Computed values

* monoclinic ZrO<sub>2</sub> (P2<sub>1</sub>/c), complex of a niobium substitutional on zirconium and an yttrium substitutional on zirconium, charge +1, spin 1/2, about C1 symmetry, nucleus: Zr with 7 O at 2.07 to 2.19 Å, 2.19 Å from the atom with the most spin: DD-PBE0 on HSE06 geometries ⁹¹Zr quadrupole coupling constant C<sub>Q</sub> -26.1 MHz, spin density integrated over the atom's Voronoi cell -0.014 electrons